Computed values

According to HSE03, perovskite YGaO3 in Pnma has a calculated band gap E_g of 5.49 eV.